BeSnP2 (102) surface [#122]
functional: r2SCAN+rVV10
surface energy: 1.18 J/m2